Cs2PbBrCl2I in Imm2 by r2SCAN meta-GGA => harmonic average of the effective mass of holes over crystal directions 0.388 m₀, maximum zone-centre phonon frequency ω_max of the modelled cell 172.8 cm-1
NaSrRhF6 in P312 by HISS (remark: doubtful) => harmonic average of the effective mass of holes over crystal directions 8.859 m₀
Ag3InGa2O6 in C2/m by OFR2 (remark: doubtful) => harmonic average of the effective mass of holes over crystal directions 0.698 m₀
Rb2AuI in R-3m by r2SCAN meta-GGA (remark: doubtful) => harmonic average of the effective mass of holes over crystal directions 4.349 m₀
SrCaO2 in R-3m by r2SCAN meta-GGA => harmonic average of the effective mass of holes over crystal directions 0.890 m₀
NaH2I in P21/m by PBEsol+D3 (remark: doubtful) => harmonic average of the effective mass of holes over crystal directions 1.185 m₀
MgAs2 in I4122 by GGA-PBEsol => harmonic average of the effective mass of holes over crystal directions 0.243 m₀, shear modulus (VRH average) 16.39 GPa, polycrystalline Young's modulus (Hill) 43.42 GPa, C11 46.49 GPa, C12 37.32 GPa, C13 31.58 GPa
Cs3SO4F in P-43m by MS2 (remark: doubtful) => harmonic average of the effective mass of holes over crystal directions 3.081 m₀
Mg2SiTe4 in I-42m by AM05 (remark: doubtful) => harmonic average of the effective mass of holes over crystal directions 0.671 m₀
SnHf4O9 in C2 by AM05 => harmonic average of the effective mass of holes over crystal directions 2.259 m₀
NaAlPo2 in I4/mcm by SCAN+rVV10 => harmonic average of the effective mass of holes over crystal directions 0.389 m₀
KMg4Sb3 in P4/mmm by MS0 => harmonic average of the effective mass of holes over crystal directions 0.496 m₀
CsKPH in P3m1 by r2SCAN meta-GGA => harmonic average of the effective mass of holes over crystal directions 1.670 m₀
Sc3Br2ClI6 in Cm by HSE06+D3(BJ) (remark: doubtful) => harmonic average of the effective mass of holes over crystal directions 1.719 m₀
NaLiBaSnO4 in I-4 by r2SCAN+D3(BJ) => harmonic average of the effective mass of holes over crystal directions 2.032 m₀, maximum zone-centre phonon frequency ω_max of the modelled cell 645.4 cm-1, formation energy referenced to the I-42m phases of Li2BaSnO4 and Na2BaSnO4 -13.81 meV atom⁻¹
Mg2Cd2Zn2SeS5 in P1 by HISS => harmonic average of the effective mass of holes over crystal directions 0.485 m₀, formation energy referenced to the Cm phases of MgCdZnSe3 and MgCdZnS3 -0.292 meV atom⁻¹